First-principles data

- Cl6 Cs2 In1 Li1 (space group P4/mmm), -0.8% biaxial strain in the (001) plane: PBEsol (remark: doubtful: the differences between the cells may be largely numerical noise or rounding) electron effective mass m* 0.60 m_e